Calculated properties

Compound & Space group & Case & Theory & Remark & Result \\
\hline
amorphous SiO$_{2}$ with 4.1 OH/nm² & - & (cyclopentadienyl)tris(dimethylamido)hafnium adsorbed on a full inhibitor layer of (dimethylamino)trimethylsilane (bound by SiMe3(NMe2) + H* → SiC3H9* + C2H7N; 2.8 per nm²), slab cell with a surface area of 1.45 nm² & transition-state theory on r2SCAN+rVV10 & not checked against measurements; one patch of a glass that a learned potential made; the slab has a lower form; with estimated vibrations & log10 of the rate constant of molecular desorption in s⁻¹ (150 °C) 12.9 \\
CH$_{2}$CC* -> CHCC* + H* on IrSi(011) with Si termination, in the b < a < c setting & - & - & rev-vdW-DF2 & this method missed its lab check & activation barrier from the adsorbed reactant 1.27 eV \\
H$_{2}$O on Si$_{0.5}$Ge$_{0.5}$(100) with Si–OH and Ge–H on every dimer, arranged on alternate sides of the row & - & not dissociated, surface concentration 0.82E14 cm-2 & r2SCAN+rVV10 & one random arrangement of the alloy & shortest hydrogen bond (O-H···O, from the surface's H to the acceptor) 1.72 Å; largest change in O-H bond length on adsorption 0.010 Å \\
iron adatom on a free-standing trigonal-prismatic (2H) WS$_{2}$ monolayer & - & - & HSE06 & such sites, shapes and spins missed their lab check & net spin moment (charge +1) 3 μB; distance from the Fe atom to its nearest neighbour, S (charge +1) 2.32 Å; height of the Fe atom above the sheet's outer atomic plane (charge +1) 1.39 Å; Bader charge of the Fe atom (charge +1) 0.78 e; net spin moment (charge 0) 4 μB; distance from the Fe atom to its nearest neighbour, S (charge 0) 2.36 Å \\
polar orthorhombic (Pca21) HfO2 with Sm on 6.25% of the cation sites and compensating vacancies on 1.56% of the O sites & - & stress-free, one quasi-random Hf30Sm2O63 cell & HSE06 & not checked against measurements & lattice constant a 5.269 Å; lattice constant b 5.056 Å; lattice constant c 5.097 Å \\
θ-aluminum(III) oxide & C2/m, No. 12 & aluminum-site vacancy, charge -1, spin 1, on the Al site with 4 O at a mean 1.77 Å, about C2h symmetry, nucleus: Al with 6 O at 1.89 to 1.96 Å, part of the defect, 3.61 Å from the atom with the most spin & DD-PBE0 on HSE06 geometries & - & quadrupole coupling eQVzz/h of ²⁷Al 6.69 MHz; net spin on the atom (in its Voronoi cell) 0.000 electrons \\
breaking of the Al-N bond in a cluster model of AlN, Al(OH)$_{2}$(H$_{2}$O)-NHAl(OH)$_{2}$(H$_{2}$O), on reaction with F⁻ in the aqueous phase & - & 3 added explicit waters, c(etchant) = 1 mol/L, via initial addition of the new group to the metal & LC-ωPBE-D3(BJ)/SMD//B3LYP-D4 & this method missed its lab check; includes the metal's uptake of water; the metal may hold too few waters; forms with a further bridge, which can be much lower, were left out & Gibbs energy of the reactant complex relative to the separated reactants (25 °C) 3.6 kJ/mol; Gibbs energy of the first transition state relative to the separated reactants (Al-F forms and 2 H transfers, 25 °C) 35.3 kJ/mol; Gibbs energy of the intermediate relative to the separated reactants (with the bond whole and a new group other than water on the metal, 25 °C) -25.6 kJ/mol; Gibbs energy of the second transition state relative to the separated reactants (Al-N breaks, 25 °C) 30.5 kJ/mol; Gibbs energy of the product complex relative to the separated reactants (25 °C) -57.8 kJ/mol \\
gaseous CdS⁻ & - & doublet, anion of: cadmium monosulfide & ωB97X-D3(BJ) & - & Hirshfeld charge on the Cd atom -0.17 e; Hirshfeld charge on the S atom -0.83 e; Hirshfeld spin population on the Cd atom 0.66; Hirshfeld spin population on the S atom 0.34 \\